Computed values

crystal	symmetry	theory	real part of the refractive index	birefringence Δn
NaTeO3	Ima2	r²SCAN, of the electrons alone, at long wavelengths	1.899	0.139